formula, space group, system, theory, remark, ionization potential [eV]
SrPb2Te3, P-3m1, "(11-20) surface, 6.9 Å film", HSE06, -, 4.49
Ag2Cr2SiS6, C2/m, "(010) surface, 10.2 Å film", PBEsol, not the ground state, 5.06